Within PBEsol on HSE06 geometries, a defect pair of Mn substituting for Ga and a Ga-site vacancy in wurtzite GaN in P6_3mc (charge 0, spin 5/2, about Cs symmetry, nucleus: Ga with 4 N at 1.93 to 1.95 Å, 3.21 Å from the atom with the most spin, mean of 2 alike) (remark: may be spin-contaminated; not a gapped ground state in this method; the isotropic part lacks core polarization) is found to have an A_iso(⁶⁹Ga) of 15.0 MHz and an axial hyperfine coupling constant b of ⁶⁹Ga (with A∥ = a + 2b) of 0.99 MHz.
K substituting for Ga in β-Ga2O3 in C2/m (charge -1, spin 1/2, on the Ga site with 6 O at a mean 2.00 Å, about C1 symmetry, nucleus: Ga with 6 O at 1.95 to 2.08 Å, 2.08 Å from the atom with the most spin) was studied in r2SCAN on HSE06 geometries (remark: this charge is never the stable one; the isotropic part lacks core polarization; in a test radical the isotropic part was over 25% off the all-electron value), where its A_iso(⁶⁹Ga) equals -33.4 MHz and its axial hyperfine coupling constant b of ⁶⁹Ga (with A∥ = a + 2b) equals -0.56 MHz.